DFT results

* HfZrTiMnAl₃ (P3m1): SevenNet-l3i5 (machine-learned potential) average volume per atom 17.5 Å3/atom
* ordered Nb₂In₀.₅Ga₀.₅ (C2/m): PBEsol elastic Debye temperature θ_D 336.7 K
* Ti₂YS (R3m): HSE06 DOS near E_F (about ±0.2 eV) 0.829 states/eV per atom, mean carrier speed at the Fermi energy 2.413 10⁵ m/s
* GdSiO (C2/m), -1% uniaxial strain along [11-20]: r²SCANh calculated bandgap 1.18 eV
* Na7NbO6 (R3): evGW0@r²SCAN calculated min. direct gap 5.083 eV
* LaLuAg2Cu2Zn6 (Imm2), -0.8% biaxial strain in the (010) plane: r²SCAN DOS near E_F (about ±0.4 eV) 0.434 states/eV per atom, strain energy 1.199 meV atom⁻¹, mean in-plane normal stress in the tension-positive convention -1.391 GPa
* In₃AlAs₃Sb (Pmm2): r²SCAN0 calculated bandgap 1.67 eV
* Y₂Ir₂Cu (Immm): HSE06 DOS near E_F (about ±0.2 eV) 0.415 states/eV per atom
* Mg₂Hg₂ZnS₅ (R3m): r²SCAN (remark: without LO-TO splitting) highest Γ-point phonon frequency 395 cm⁻¹
* RbYLuF₇ (Amm2): PBEsol m_e* 0.55 m0
* In₂GaAl₂N₅ (R3m), +2% uniaxial strain along [1-100]: PBEsol (remark: without LO-TO splitting) highest Γ-point phonon frequency 804 cm⁻¹
* Sc₂ZrZn (P4/mmm): BLYP calculated bandgap 0.00 eV